Simulation summary

Compound, Space group, Functional, Remark, Result
"Fm-3m BaSe(100) on P-3m1 BaMg2Sb2(10-11), fit 2", -, r2SCAN+rVV10, -, ideal work of separation (W_sep) 0.610 J/m2; minimum atom–atom distance between film and substrate 2.63 angstrom; interfacial dipole energy -0.702 eV
"platinum(100)/nickel carbide (10-14) stack, coincidence cell 4", -, r2SCAN+rVV10, -, ideal work of separation (W_sep) 4.28 J/m2; minimum atom–atom distance between film and substrate 2.33 angstrom; contact potential difference Φ(Pt) − Φ(Ni3C) 1.47 eV
sodium fluoride (100)/Ba2ZnN2(001) stack, -, r2SCAN+rVV10, -, ideal work of separation (W_sep) 0.403 J/m2; minimum atom–atom distance between film and substrate 2.59 angstrom; interfacial dipole energy 0.378 eV
rhodium silicide (100)/strontium sulfide (100) stack, -, r2SCAN+rVV10, this method failed a lab check: work of separation, ideal work of separation (W_sep) 0.806 J/m2
tungsten diboride (0001)/cubic zinc sulfide (110) Schottky contact, -, r2SCAN+rVV10 with HSE06 band edges, this method failed a lab check: a barrier's change between two metals on one substrate, Φ_Bn 0.758 eV; Φ_Bp 2.65 eV
B8 Hf5 Zn1, Pmmm, r2SCAN meta-GGA, -, net magnetization 0.0 μB/atom
"iridium oxide (101)/tetragonal germanium dioxide (101) stack, coincidence cell 2", -, r2SCAN+rVV10, this method failed a lab check: work of separation, ideal work of separation (W_sep) 4.29 J/m2
KLaO2, P63/mmc, r2SCAN meta-GGA, -, formation enthalpy -2.9 eV atom⁻¹
hexagonal cobalt(10-11)/zinc fluoride (100) stack, -, r2SCAN+rVV10, this method failed a lab check: work of separation, ideal work of separation (W_sep) 0.844 J/m2
LiHf3Re2, P4/mmm, r2SCAN meta-GGA, -, shear modulus of elasticity 56 GPa; Young's modulus E 139 GPa
B2 Mo2 Ta3, Cmmm, r2SCAN meta-GGA, -, formation enthalpy -0.6 eV atom⁻¹
nickel(001)/zirconium silicate (100) (zircon structure), -, r2SCAN+rVV10 with HSE06 band edges, -, Φ_Bn 2.15 eV